Task: estimate the r2SCAN result for InRuO3 (P21/c, no. 14) (remark: the magnetic order is undecided).
Answer: maximum local magnetic moment 0.65 μB, saturation magnetisation μ_0M_s 0.21 T, absolute spin polarisation at the Fermi level 100 % and energy of the lowest non-ferromagnetic order relative to the ferromagnetic state 0.0 meV per magnetic atom